Computed values

wurtzite zinc monoxide, iridium incorporated on the zinc sublattice (Ir_Zn), charge +1, spin 1, about Cs symmetry, nucleus: Zn with 4 O at 1.95 to 1.96 Å, 3.4 Å from the atom with the most spin, mean of 2 alike / r2SCAN on HSE06 geometries / quadrupole coupling eQVzz/h of ⁶⁷Zn: 8.77 MHz / net spin on the atom (in its Voronoi cell): 0.014 electrons
zinc blende GeSi, zinc incorporated on the silicon sublattice (Zn_Si), an ordered alloy, charge -1, spin 1/2, about Cs symmetry, nucleus: Zn with 4 Ge at 2.38 to 2.50 Å, part of the defect, 2.5 Å from the atom with the most spin / PBEsol on HSE06 geometries (remark: probably depends on the cell's size) / quadrupole coupling eQVzz/h of ⁶⁷Zn: 18.1 MHz / net spin on the atom (in its Voronoi cell): 0.060 electrons
alpha-Al2O3 (space group R-3c), Mg on Al's site next to Zn on Al's site, charge -1, spin 1/2, about C1 symmetry, nucleus: Zn with 6 O at 1.92 to 2.13 Å, part of the defect, 2.08 Å from the atom with the most spin / r2SCAN on HSE06 geometries (remark: HSE06, which gave the structure, may spread the hole too far) / quadrupole coupling eQVzz/h of ⁶⁷Zn: 28.6 MHz / net spin on the atom (in its Voronoi cell): 0.123 electrons
cubic diamond (carbon), zinc substitutional (Zn_C), charge +1, spin 3/2, about Td symmetry, nucleus: Zn with 4 C at 1.82 Å, part of the defect, 1.82 Å from the atom with the most spin / PBEsol on HSE06 geometries / quadrupole coupling eQVzz/h of ⁶⁷Zn: 0.00 MHz / net spin on the atom (in its Voronoi cell): 0.330 electrons